transition-state theory with Eckart tunneling on PBE0-D3(BJ)//ωB97X-D3(BJ) gives the gas-phase addition reaction of MoO₂Cl₂ with HF giving MoO(OH)Cl₂F (remark: not checked against measurements; may be far slower at low pressure) a log10 of the rate constant in cm³ molecule⁻¹ s⁻¹ (100 °C, high-pressure limit) of -21.1, a log10 of the rate constant in cm³ molecule⁻¹ s⁻¹ (200 °C, high-pressure limit) of -19.5, a log10 of the rate constant in cm³ molecule⁻¹ s⁻¹ (300 °C, high-pressure limit) of -18.4 and a log10 of the rate constant in cm³ molecule⁻¹ s⁻¹ (400 °C, high-pressure limit) of -17.6.